Calculated properties

We ran transition-state theory on HSE06-D3(BJ)//r2SCAN+rVV10 on the reaction O-H* + RuCpEt(CO)2 → O-RuEt(CO)2* + CpH (RuCpEt(CO)2 = dicarbonyl(cyclopentadienyl)(ethyl)ruthenium) at a full inhibitor layer of bis(dimethylamino)dimethylsilane (bound by SiMe2(NMe2)2 + H* → SiC4H12N* + C2H7N; 0.7 per nm²) on methyl-functionalized amorphous SiO$_2$ (model of SiOCH) with 2.8 Si-CH$_3$/nm² and 1.4 OH/nm² (A = 1.45 nm², P = 10 Pa) (remark: not checked against measurements; one patch of a glass that a learned potential made; the slab may have a lower form; with estimated vibrations) and found that its E$_a$(from adsorbed state, 250 °C) in the Arrhenius rate law is 1.76 eV, its log10(k/s⁻¹) from the adsorbed state at 250 °C is -4.6, its common logarithm of the rate coefficient for the reverse process (per second) at 250 °C is 10.6, its E$_a$,des of the gaseous product at 250 °C (Arrhenius) is 0.74 eV, its log10 k$_{des}$ (k$_{des}$ in s⁻¹) for the gaseous product at 250 °C is 10.4 and its log10 of the reaction probability at 250 °C is -17.1.